DFT results

Formula, Symmetry, System, Functional, Remark, Result
Hf2Se3Te, P3m1, "P substituting for Te (site 1 of 2), 1 in 8", r2SCAN+D3(BJ), -, N(E) within ~0.4 eV of EF 0.126 states/eV per atom
Ca-La-Ni-Cu compound CaLaNiCu, Amm2, -, SevenNet-l3i5 (machine-learned potential), -, mean atomic volume 23.2 Å^3/atom
Ga4Zr8CN3, P-3m1, -, HSEsol, -, N(E) within ~0.4 eV of EF 0.278 states/eV per atom
CuNb2CS2, P3m1, -, PBEsol, -, N(E) within ~0.4 eV of EF 0.286 states/eV per atom
La-Pt-Au compound LaPtAu3, Imm2, -, HSE06, -, mean atomic volume 21.2 Å^3/atom
Ba-Mg-Zn compound Ba3Mg2Zn, P4/mmm, "(101) facet, 11.7 Å film", r2SCAN, -, ⟨dNN⟩ 3.297 Å; vertical distance between the film's topmost and bottommost nuclei 10.63 Å; minimum distance between any two atoms 2.998 Å
Ti-Ta compound TiTa, Cmmm, -, HSE12, -, N(E) within ~0.2 eV of EF 0.944 states/eV per atom
Pt5Zn3, Cmmm, -, OFR2, doubtful: it includes the strain energy of another functional's geometry, ΔHf -0.45 eV atom⁻¹